First-principles data

formula; system; method; remark; result
gaseous Rh(Me-amd)(cod); name: (1,5-cyclooctadiene)(N,N'-dimethylacetamidinato)rhodium; binary-encounter-Bethe (BEB) theory on Hartree-Fock orbitals with an ωB97M-V threshold; "not checked against measurements; Hartree-Fock's electronic state may differ from DFT's"; "peak electron-impact TICS 39.3 Å²; electron energy at the peak of the ionisation cross section 76 eV"
methylated a-SiO2 slab modeling SiOCH, bearing 2.8 Si-CH3 groups and 1.4 OH groups per nm²; "reaction O-H* + Ru(EtCp)(NC4H4) → O-Ru(EtCp)* + pyrrole (Ru(EtCp)(NC4H4) = (ethylcyclopentadienyl)(pyrrolyl)ruthenium) at a full inhibitor layer of acetic acid (bound by AcOH + OH* → C2H3O2* + H2O; 0.7 per nm²), 1.45 nm² cell"; optB88-vdW//r²SCAN+rVV10; "not checked against measurements; one patch of a glass that a learned potential made; the slab may have a lower form"; "adsorbed-product state energy with respect to the isolated reactants 0.03 eV; ΔE, separated reactants → separated products 1.06 eV"